Calculated properties

Crystal	Space group	Case	Theory	Remark	Formation energy at the VBM for charge state +1 [eV]	Formation energy at the VBM for charge state 0 [eV]	Formation energy with the Fermi level at midgap [eV]
GeAsSe	Pnna	interstitial O, in the growth that favours it most, with chemical potentials relative to the elements of -2.69 eV for O	r²SCAN+rVV10 with HSE06 band edges	a lower state may be missing; not checked against measurements	1.38	1.58	1.58